Calculated properties

When Ga3AlPSb3 in Cm is calculated with PET-MAD-S 1.6 (machine-learned potential), the Θ_D (elastic) is 284.2 K.
When BiLaO3 in R3c is calculated with DFT (PBE) (remark: doubtful: it includes the strain energy of another functional's geometry), the E_f is -2.29 eV per atom.